Q: What does r2SCAN+rVV10 give for C12H24CdCl6N4O2 [P-1]?
A: The elastic constant (C11) is 21.7 GPa, the elastic constant (C12) is 16.9 GPa, the elastic constant (C13) is 13.1 GPa, the elastic constant (C22) is 33.2 GPa, the elastic constant (C23) is 23.0 GPa and the elastic constant (C33) is 41.0 GPa.

Task: estimate the r2SCAN result for Rh3Ru2Ca2B4 [Fmmm].
Answer: colour CIELAB (L*) 73, colour CIELAB (a*) 3, colour CIELAB (b*) 9 and colour CIELAB (C*) 10

Task: estimate the r2SCAN result for V2YbRb3O8 [P-3m1].
Answer: electrons per atom (filled shells, V 3d) 3.0, band centre from the valence band top (filled shells, V 3d) -3.09 eV, electrons per atom (filled shells, O 2p) 4.9 and band centre from the valence band top (filled shells, O 2p) -2.02 eV

Q: What does r2SCAN+rVV10 give for NaAg2TcBr8 [P2/m]?
A: The largest spin moment within a sphere is 2.13 μB.

Q: What does r2SCAN give for SnGa3In12 [Pmmm]?
A: The field gradient Vzz (Sn) is 2.20 ×10²¹ V/m² and the field gradient's asymmetry (Sn) is 0.54.

Q: What does r2SCAN give for Ag6TeO6 [R-3]?
A: The formation energy is -0.48 eV/atom.

Q: What does r2SCAN give for BiPd6Sc12 [Im-3] (remark: metallic, and in good metals electrons carry most of the heat)?
A: The bulk over shear modulus is 3.15, the longitudinal sound speed is 4.49 km/s, the transverse sound speed is 2.12 km/s, the mean sound speed is 2.39 km/s, the Debye temperature is 256 K and the minimum lattice thermal conductivity is 0.63 W/(m K).

Task: estimate the r2SCAN result for NiVTi [P4/nmm].
Answer: reflectance (450 nm) 53 %, reflectance (550 nm) 54 %, reflectance (633 nm) 55 % and reflectance (650 nm) 55 %

Q: What does r2SCAN+U give for UGaLiCl6 [P-31c]?
A: The volume is 28.4 Å³/atom.

Task: estimate the r2SCAN+U result for RaMnAs2O8 [C2/m].
Answer: mean Bader basin volume (Ra) 28.9 Å³, mean Bader basin volume (Mn) 6.5 Å³, mean Bader basin volume (As) 7.9 Å³ and mean Bader basin volume (O) 15.0 Å³

Q: What does r2SCAN+rVV10 give for Nb3TeI3Cl4 [P3m1]?
A: The distance to the next valence band is 0.00 eV.

Q: What does r2SCAN shifted to the HSE06 gap give for TaPtGa [F-43m]?
A: The refractive index at long wavelengths is 4.12, the electronic permittivity is 17.0, the refractive index at 589 nm is 5.29, the onset of direct absorption at 1 per μm is 1.66 eV, the computed onset above band gap is 0.01 eV and the onset of direct absorption at 10 per μm is 1.99 eV.